Task: estimate the HSE06 result for orthorhombic P2SSn in Pmn21, no. 31.
Answer: calculated band gap Eg 0.3 eV